Computed values

| Compound | Symmetry | System | expt. | Method | Remark | Result |
|---|---|---|---|---|---|---|
| hcp Al | P63/mmc | (10-10) surface, 4.9 Å film | Al (Fm-3m): mean surface energy 0.98 J/m² (crystal-vapor) | r2SCAN meta-GGA | - | surface energy 0.81 J/m² |
| LuGa3 | Pm-3m | - | - | WC | - | density of states within about 0.2 eV of the Fermi level 0.384 states/eV per atom; mean Fermi velocity 7.974 10⁵ m/s |
| Ti5C2N3 | R-3m | neutral interstitial oxygen atom (O_i), supercell size: 40 atoms | - | PBEsol+U | - | density of states within about 0.4 eV of the Fermi level 0.308 states/eV per atom |
| GeTi3O8 | C2/m | neutral O vacancy (site 1 of 3), 48-atom cell, from the pure elements | - | DFT-LDA | doubtful: it includes the strain energy of another functional's geometry | formation energy 4.28 eV |
| SnGePBr | - | isolated sheet | - | r2SCAN meta-GGA | - | ionization energy 5.51 eV |
| In4AlAsP3Sb | P1 | - | - | PET-OMAD-S (machine-learned potential) | - | volume 26.3 Å³ per atom |
| Sc2AlGaO6 | Cm | - | - | DFT (PBE) | doubtful: it includes the strain energy of another functional's geometry | energy of mixing from ScAlO3 and ScGaO3 in the C2/m structure 8.494 meV/atom |
| In2GaAsSb2 | Imm2 | - | - | PET-OMat-S (machine-learned potential) | - | volume 31.9 Å³ per atom |